Simulation summary

Task: estimate the harmonic transition-state theory on RPBE//rev-vdW-DF2 result for CFCOH* → CFCO* + H* on Rh(211).
Answer: lg(k_fwd/s⁻¹) at 200 °C 5.6, lg(k_fwd/s⁻¹) at 300 °C 7.0, lg(k_fwd/s⁻¹) at 400 °C 7.9, log₁₀(k_−1/s⁻¹), reverse step, per site with θ = 1 for each reacting adsorbate, T = 300 °C 3.3 and log10 of the reactive sticking coefficient at 300 °C 0.0

Q: What does harmonic transition-state theory on optB88-vdW//rev-vdW-DF2 give for the reaction Mo((CH3)3CN)2* → Mo(CH3C(CH2)(CH3)N)((CH3)3CN)* + H* on Mo(110) (remark: the same calculation in rev-vdW-DF2 missed its lab check on barriers; a ligand is bound by another atom than usual)?
A: The lg(k_fwd/s⁻¹) at 200 °C is 6.1, the lg(k_fwd/s⁻¹) at 300 °C is 7.2, the lg(k_fwd/s⁻¹) at 400 °C is 8.0 and the log₁₀(k_−1/s⁻¹), reverse step, per site with θ = 1 for each reacting adsorbate, T = 300 °C is 1.2.

Q: What does harmonic transition-state theory on rev-vdW-DF2 give for CH3C* → CH2C* + H* on Ru(10-11) (remark: this method missed its lab check on barriers)?
A: The lg(k_fwd/s⁻¹) at 200 °C is 7.1, the lg(k_fwd/s⁻¹) at 300 °C is 8.0, the lg(k_fwd/s⁻¹) at 400 °C is 8.7 and the log₁₀(k_−1/s⁻¹), reverse step, per site with θ = 1 for each reacting adsorbate, T = 300 °C is 7.9.

Task: estimate the harmonic transition-state theory on RPBE//rev-vdW-DF2 result for the step in which adsorbed CH3C and adsorbed O react to give adsorbed CH2C and adsorbed OH on Ir(211).
Answer: log10 k_fwd (s⁻¹ per site, unit coverages) at 200 °C -3.8, log10 k_fwd (s⁻¹ per site, unit coverages) at 300 °C -1.0, log10 k_fwd (s⁻¹ per site, unit coverages) at 400 °C 1.0 and log₁₀(k_−1/s⁻¹), reverse step, per site with θ = 1 for each reacting adsorbate, T = 300 °C 1.4

Task: estimate the harmonic transition-state theory on optB88-vdW//rev-vdW-DF2 result for the reaction MoO2Cl2* + H* → MoO2Cl* + HCl* on Si-terminated hexagonal MoSi2(10-11) (remark: the same calculation in rev-vdW-DF2 missed its lab check on barriers; the saddle is only one stage's, and another may be higher; DFT didn't follow the whole path).
Answer: log10 k_fwd (s⁻¹ per site, unit coverages) at 200 °C -1.5, log10 k_fwd (s⁻¹ per site, unit coverages) at 300 °C 1.2, log10 k_fwd (s⁻¹ per site, unit coverages) at 400 °C 3.0 and log₁₀(k_−1/s⁻¹), reverse step, per site with θ = 1 for each reacting adsorbate, T = 300 °C 8.0

Q: What does harmonic transition-state theory on r2SCAN+rVV10//rev-vdW-DF2 give for the reaction Ni(Cp)* → Ni* + (Cp)* on Ni(111) (remark: the same calculation in rev-vdW-DF2 missed its lab check on barriers)?
A: The lg(k_fwd/s⁻¹) at 200 °C is 7.3, the lg(k_fwd/s⁻¹) at 300 °C is 8.0, the lg(k_fwd/s⁻¹) at 400 °C is 8.6 and the log₁₀(k_−1/s⁻¹), reverse step, per site with θ = 1 for each reacting adsorbate, T = 300 °C is 9.7.

Task: estimate the harmonic transition-state theory on optB88-vdW//rev-vdW-DF2 result for the bond-breaking step that turns adsorbed AlH2I into adsorbed AlHI plus hydrogen adatom on Al/Rh-terminated RhAl(110) (remark: the same calculation in rev-vdW-DF2 missed its lab check on barriers; a bond is so stretched that an adsorbate may be little more than its pieces).
Answer: lg(k_fwd/s⁻¹) at 200 °C 12.9, lg(k_fwd/s⁻¹) at 300 °C 12.9, lg(k_fwd/s⁻¹) at 400 °C 12.9 and log₁₀(k_−1/s⁻¹), reverse step, per site with θ = 1 for each reacting adsorbate, T = 300 °C 11.7

Task: estimate the harmonic transition-state theory on rev-vdW-DF2 result for loss of one H atom from adsorbed CH3CH2CH2CH2 to the surface, forming CH3CH2CH2CH* and H*, on Al-terminated RuAl(100) (remark: this method missed its lab check on barriers).
Answer: lg(k_fwd/s⁻¹) at 200 °C -5.3, lg(k_fwd/s⁻¹) at 300 °C -2.1, lg(k_fwd/s⁻¹) at 400 °C 0.2 and log₁₀(k_−1/s⁻¹), reverse step, per site with θ = 1 for each reacting adsorbate, T = 300 °C 4.2

Q: What does harmonic transition-state theory on optB88-vdW//rev-vdW-DF2 give for SiCl3OCH(CH3)2* dissociation to CH3CH(CH3)O* + SiCl3* on Si-terminated TiSi2 (C54) (111) (remark: the same calculation in rev-vdW-DF2 missed its lab check on barriers; only an estimate, as no saddle converged)?
A: The lg(k_fwd/s⁻¹) at 200 °C is -1.6, the lg(k_fwd/s⁻¹) at 300 °C is 0.6, the lg(k_fwd/s⁻¹) at 400 °C is 2.2, the log₁₀(k_−1/s⁻¹), reverse step, per site with θ = 1 for each reacting adsorbate, T = 300 °C is -2.3 and the log10 of the reactive sticking coefficient at 300 °C is -10.7.

Task: estimate the harmonic transition-state theory on RPBE//rev-vdW-DF2 result for loss of one F atom from adsorbed SiCl2F2 to the surface, forming SiCl2F* and F*, on Si-terminated NbSi2(10-12) (remark: the reactant is unbound in this method, so this means little).
Answer: lg(k_fwd/s⁻¹) at 200 °C 0.9, lg(k_fwd/s⁻¹) at 300 °C 2.9 and lg(k_fwd/s⁻¹) at 400 °C 4.2

Task: estimate the harmonic transition-state theory on r2SCAN+rVV10//rev-vdW-DF2 result for loss of one H atom from adsorbed Si3H8 to the surface, forming SiH3SiHSiH3* and H*, on Si-terminated TaSi2(10-12) (remark: the same calculation in rev-vdW-DF2 missed its lab check on barriers; the barrier may be too low, as DFT didn't follow the whole path; it probably has a faster way to split).
Answer: lg(k_fwd/s⁻¹) at 200 °C 11.1, lg(k_fwd/s⁻¹) at 300 °C 11.6, lg(k_fwd/s⁻¹) at 400 °C 12.0 and log10 of the reactive sticking coefficient at 300 °C 0.0

Q: What does harmonic transition-state theory on RPBE//rev-vdW-DF2 give for the bond-breaking step that turns adsorbed CH3CNHCH2 into adsorbed CH3CNCH2 plus hydrogen adatom on Ni/Si-terminated NiSi(111)?
A: The lg(k_fwd/s⁻¹) at 200 °C is -0.4, the lg(k_fwd/s⁻¹) at 300 °C is 1.7, the lg(k_fwd/s⁻¹) at 400 °C is 3.3 and the log₁₀(k_−1/s⁻¹), reverse step, per site with θ = 1 for each reacting adsorbate, T = 300 °C is 0.0.

Q: What does harmonic transition-state theory on rev-vdW-DF2 give for the bond-breaking step that turns adsorbed TiCl3 into adsorbed TiCl2 plus chlorine adatom on N/Ti-terminated TiN(100) (remark: this method missed its lab check on barriers)?
A: The lg(k_fwd/s⁻¹) at 200 °C is 2.9, the lg(k_fwd/s⁻¹) at 300 °C is 4.6, the lg(k_fwd/s⁻¹) at 400 °C is 5.8 and the log₁₀(k_−1/s⁻¹), reverse step, per site with θ = 1 for each reacting adsorbate, T = 300 °C is 9.1.